Computed values

crystal; symmetry; case; functional; result
CaNi2As2; I4/mmm; wavelength: 520, thickness: 10; r2SCAN; "lowest of the three principal plasma energies 4.35 eV; photon-energy span of the optically clear window above the lowest-lying plasmon mode 0.00 eV; reflectance at 520 nm 52 %; LSPR quality factor −ε′/ε″ (λ = 520 nm) 0.21; L* colour parameter 76; redness (a*) -8"
Pd6Zn2SiP; P4mm; wavelength: 532, thickness: 10; PBEsol; "lowest of the three principal plasma energies 4.90 eV; reflectance at 532 nm 53 %; LSPR quality factor −ε′/ε″ (λ = 532 nm) 0.31; L* colour parameter 79; redness (a*) 1; color coordinate b* 12"
TlPbTe2Cl2; Cmcm; -; r2SCAN+rVV10; "lowest of the three principal plasma energies 0.03 eV; flat-surface absorptance averaged over the solar spectrum 46 %; LSPR quality factor −ε′/ε″ (λ = 1550 nm) 3.42; reflectance at 1550 nm 70 %; polarization contrast in reflectance at 1550 nm 73 points"
Cs2Ag3BH4; P3; -; r2SCAN+rVV10; "lowest of the three principal plasma energies 0.25 eV; flat-surface absorptance averaged over the solar spectrum 44 %; LSPR quality factor −ε′/ε″ (λ = 633 nm) 1.38; reflectance at 633 nm 58 %; daylight transmittance at a film thickness of 10 nm 90 %; polarization contrast in reflectance at 633 nm 71 points"
In3Nb2MoS6; P-62m; wavelength: 633, thickness: 10; r2SCAN; "lowest of the three principal plasma energies 1.04 eV; intermediate-to-maximum principal plasma frequency ratio 1; reflectance at 633 nm 39 %; LSPR quality factor −ε′/ε″ (λ = 633 nm) 0.00; L* colour parameter 69; redness (a*) -1"
Zr₂SrN₃; P3̄m1, #164; -; r2SCAN+rVV10; "lowest of the three principal plasma energies 3.44 eV; flat-surface absorptance averaged over the solar spectrum 53 %; LSPR quality factor −ε′/ε″ (λ = 633 nm) 0.00; reflectance at 633 nm 13 %; daylight transmittance at a film thickness of 10 nm 86 %; polarization contrast in reflectance at 633 nm 18 points"
AlThSiC₂; P3m1, #156; wavelength: 633, thickness: 10; r2SCAN; "lowest of the three principal plasma energies 3.68 eV; reflectance at 633 nm 51 %; LSPR quality factor −ε′/ε″ (λ = 633 nm) 0.00; L* colour parameter 79; redness (a*) -5; color coordinate b* 5"
HgSr₂Na₂; I4/mmm, #139; wavelength: 633, thickness: 10; PBEsol; "lowest of the three principal plasma energies 3.25 eV; intermediate-to-maximum principal plasma frequency ratio 0.85; reflectance at 633 nm 77 %; LSPR quality factor −ε′/ε″ (λ = 633 nm) 2.10; L* colour parameter 87; redness (a*) 3"
Zn₂AuNa; Fm3̄m, #225; -; r2SCAN; "lowest of the three principal plasma energies 8.14 eV; flat-surface absorptance averaged over the solar spectrum 20 %; LSPR quality factor −ε′/ε″ (λ = 633 nm) 1.14; reflectance at 633 nm 74 %; daylight transmittance at a film thickness of 10 nm 26 %"
Pd₂Rb₃H₅; Immm, #71; -; r2SCAN+rVV10; "lowest of the three principal plasma energies 1.41 eV; flat-surface absorptance averaged over the solar spectrum 66 %; LSPR quality factor −ε′/ε″ (λ = 1064 nm) 1.37; reflectance at 1064 nm 46 %; daylight transmittance at a film thickness of 10 nm 82 %; polarization contrast in reflectance at 1064 nm 84 points"
MoTa₂SnS₆; P6̄m2, #187; wavelength: 633, thickness: 10; r2SCAN; "lowest of the three principal plasma energies 0.57 eV; photon-energy span of the optically clear window above the lowest-lying plasmon mode 0.00 eV; reflectance at 633 nm 29 %; LSPR quality factor −ε′/ε″ (λ = 633 nm) 0.00; L* colour parameter 63; redness (a*) 1"
Ga₃Na₂N₃; P3m1, #156; -; r2SCAN; "lowest of the three principal plasma energies 0.04 eV; flat-surface absorptance averaged over the solar spectrum 56 %; LSPR quality factor −ε′/ε″ (λ = 633 nm) 0.09; reflectance at 633 nm 28 %; daylight transmittance at a film thickness of 10 nm 82 %; polarization contrast in reflectance at 633 nm 30 points"
Ru₂YSiC; Cmcm, #63; wavelength: 633, thickness: 10; PBEsol; "lowest of the three principal plasma energies 2.79 eV; intermediate-to-maximum principal plasma frequency ratio 0.82; reflectance at 633 nm 49 %; LSPR quality factor −ε′/ε″ (λ = 633 nm) 0.00; L* colour parameter 76; redness (a*) -1"
Li19Nb3Rh2Te5; P4mm; wavelength: 633, thickness: 10; r2SCAN; "lowest of the three principal plasma energies 0.00 eV; intermediate-to-maximum principal plasma frequency ratio 1; reflectance at 633 nm 31 %; LSPR quality factor −ε′/ε″ (λ = 633 nm) 0.01; L* colour parameter 58; redness (a*) 5"
BeNaAs₂; P4/nmm, #129; -; r2SCAN+rVV10; "lowest of the three principal plasma energies 0.25 eV; flat-surface absorptance averaged over the solar spectrum 37 %; LSPR quality factor −ε′/ε″ (λ = 633 nm) 1.56; reflectance at 633 nm 63 %; daylight transmittance at a film thickness of 10 nm 62 %; polarization contrast in reflectance at 633 nm 60 points"
cubic perovskite NbSrO₃; -; wavelength: 633, thickness: 10; PBE; "lowest of the three principal plasma energies 4.71 eV; photon-energy span of the optically clear window above the lowest-lying plasmon mode 0.52 eV; reflectance at 633 nm 71 %; LSPR quality factor −ε′/ε″ (λ = 633 nm) 2.83; L* colour parameter 44; redness (a*) 69"